Simulation summary

Measurements on AlPO4 (phase not stated) find an optical gap of 8.1 eV. We ran GGA-PBE on AlPO4 (aluminium orthophosphate) (I-4, tetragonal) and found that its calculated widest band gap in the vicinity of the Fermi level is 5.774 eV and its calculated ε(lowest unoccupied) − ε(highest occupied) is 5.774 eV. We ran r2SCAN+D4 on neutral antisite Mg on the Al sublattice in MgAl2SiO6 (P-3m1, trigonal) (cell size N_atoms = 40) and found that its calculated widest band gap in the vicinity of the Fermi level is 2.552 eV and its calculated ε(lowest unoccupied) − ε(highest occupied) is 0.000 eV. When LaCuOS (P4/nmm) is measured, the band gap is 3.14 eV (tetragonal, direct). We ran WC on LaCuOS (lanthanum copper oxysulfide) (P4/nmm, tetragonal) and found that its calculated widest band gap in the vicinity of the Fermi level is 1.647 eV and its calculated ε(lowest unoccupied) − ε(highest occupied) is 1.647 eV. As measured, HgTe (phase not stated) has a band gap of 0.0 eV (zero-gap material). When HgTe (P3221) is calculated with r2SCANh, the calculated widest band gap in the vicinity of the Fermi level is 1.457 eV and the calculated ε(lowest unoccupied) − ε(highest occupied) is 1.457 eV. We ran HSE on Al3PAsSb (P3m1, trigonal) and found that its calculated widest band gap in the vicinity of the Fermi level is 1.196 eV and its calculated ε(lowest unoccupied) − ε(highest occupied) is 1.196 eV. We ran HSE06@PBE on a S atom occupying a F lattice site (next to 3 Ca, 6 F and 1 Pb) in Ca3PbF8 (Cmmm, orthorhombic) (1 of 16 replaced) and found that its calculated widest band gap in the vicinity of the Fermi level is 3.483 eV, its calculated ε(lowest unoccupied) − ε(highest occupied) is 1.461 eV, its total spin moment per cell is 1 Bohr magnetons and its largest local spin magnetic moment μ_spin is 0.314 Bohr magnetons. When neutral antisite Si on the Sn sublattice (site 2 of 2) in GeSn3Si2N8 (C2, monoclinic) (cell size N_atoms = 28) is calculated with HSE, the calculated widest band gap in the vicinity of the Fermi level is 2.590 eV and the calculated ε(lowest unoccupied) − ε(highest occupied) is 2.590 eV. When a neutral Al-site vacancy (site 2 of 3) in InGa2Al3N6 (Pm, monoclinic) (cell size N_atoms = 24) is calculated with r2SCAN+D3(BJ)-ATM, the calculated widest band gap in the vicinity of the Fermi level is 0.658 eV and the calculated ε(lowest unoccupied) − ε(highest occupied) is 0.215 eV.